According to WC, Zr2VNi3 (R-3m) has a calculated Eg of 0.00 eV.